First-principles data

Compound; Symmetry; Method; Lowest q = 0 optical phonon frequency ν_opt (minus sign if imaginary) [cm-1]
Ni7Sb; P-6m2, no. 187; SevenNet-0 (machine-learned potential); 95.59